At the r2SCAN level, an O atom (bonded to 2 In and 2 Zn; 3.80 Å from the defect) at an O vacancy (charge +2; the missing O was bonded to 1 In, 1 Ga and 1 Zn; nearest metals In at 2.6 Å, Zn at 2.7 Å, Zn at 2.8 Å, Ga at 2.9 Å and In at 3.1 Å) in a-InGaZnO4 (cooling rate 270 K/ps) (remark: not checked against measurements; a learned potential made the glass; includes a lasting rearrangement of the glass; without the cell's charged background, about 0.2 eV higher per unit of positive charge; with the core hole its sign may differ) shows an O 1s binding energy shift in the initial-state approximation, relative to the O mean in the pristine film of 0.56 eV and an initial-state oxygen 1s core-electron binding energy minus that of the same atom without the defect of 0.48 eV.